{"formula": "intermetallic SrZn2InGa", "sg": "No. 107", "xc": "PET-OMat-S (machine-learned potential)", "formation energy [eV/atom]": -0.31}
{"formula": "indium copper bismuth antimonide In4Cu4BiSb3", "sg": "No. 215", "xc": "DFT-PBEsol", "formation energy [eV/atom]": 0.04}